First-principles data

Ga₃AlP₂As₂ (P-4m2, no. 115), Be_Al, 1 in 4
functional: r²SCAN+D3(BJ)-ATM
theoretical widest band gap in the vicinity of the Fermi level: 1.696 eV
theoretical HOMO-LUMO gap: 0.000 eV

InGa7PSb7 (Cm)
functional: DFT-r2SCAN
lattice parameter along the a axis: 28.24 angstrom
lattice constant b: 4.321 angstrom
lattice parameter c: 7.470 angstrom